Calculations on Sm3Sb5O12 [I-43m] with DFT (r2SCAN) (remark: 4f moments left out) yield a net spin moment of 0.00 μB per atom.
With DFT (r2SCAN), we obtain for intermetallic Na3IrHg2Sn3 [#189] a net spin moment of 0.00 μB per atom.
Calculations on HfPt11B3 (hafnium platinum boride) [#187] with DFT (r2SCAN) yield a net spin moment of 0.00 μB per atom.
With HSEsol, we obtain for Cs24Th11PoSe36 [#8] a net spin moment of 0.00 μB per atom.
With DFT (r2SCAN), we obtain for AgZr6C3S6 [#162] a net spin moment of 0.00 μB per atom.
Calculations on Co4Al3Si [P4/mmm] with DFT (r2SCAN) yield a net spin moment of 0.20 μB per atom.
With DFT (r2SCAN), we obtain for Au2GeP3 [#7] a net spin moment of 0.00 μB per atom.
With r2SCAN+rVV10, we obtain for ordered Cd0.25Zn0.75O [#160] a net spin moment of 0.00 μB per atom.
Calculations on Sn3As2 (tin arsenide) [#166] with r2SCAN+rVV10 yield a net spin moment of 0.00 μB per atom.
With r2SCAN+rVV10, we obtain for MnIn31As31Te [#160] a net spin moment of 0.00 μB per atom.
With DFT (r2SCAN), we obtain for Ta12C7 (tantalum carbide) [#157] a net spin moment of 0.00 μB per atom.
Calculations on AuSnAsTe [R3m] with r2SCAN+rVV10 yield a net spin moment of 0.00 μB per atom.
Calculations on CoPt5P (cobalt platinum phosphide) [#123] with DFT (r2SCAN) yield a net spin moment of 0.00 μB per atom.
With r2SCAN+U, we obtain for FeVO3 (iron vanadium oxide) [#2] a net spin moment of 0.00 μB per atom. Measurements on FeVO3 (phase not stated) find a saturation moment per atom of 0.03 μB (4.2 K, at 11 kG, weak net moment, vibrating coil magnetometer).
With DFT (r2SCAN), we obtain for Cs2CuNbOTe3 [#14] a net spin moment of 0.00 μB per atom.
Calculations on Mg7Si6PoF42 [R-3] with DFT (r2SCAN) yield a net spin moment of 0.00 μB per atom.
With DFT (r2SCAN), we obtain for RbScO2 (rubidium scandium oxide) [#122] a net spin moment of 0.00 μB per atom.
With r2SCAN+rVV10, we obtain for K2SbOF5 [Cm] a net spin moment of 0.00 μB per atom.
Calculations on LuBi2ScO8 (lutetium bismuth scandium oxide) [#15] with DFT (r2SCAN) yield a net spin moment of 0.00 μB per atom.
Calculations on Zr2Te7 (zirconium telluride) [#162] with r2SCAN+rVV10 yield a net spin moment of 0.00 μB per atom.
With DFT (r2SCAN), we obtain for Zr8C6Sb5 [P2/m] a net spin moment of 0.00 μB per atom.
Calculations on ordered W0.5Mo0.5O3 [#4] with r2SCAN+rVV10 yield a net spin moment of 0.00 μB per atom.
Calculations on NaSc6HfTa2C6F6 [C2/m] with DFT (r2SCAN) yield a net spin moment of 0.00 μB per atom.
Calculations on Au3Zn [Cmce] with DFT (r2SCAN) yield a net spin moment of 0.00 μB per atom.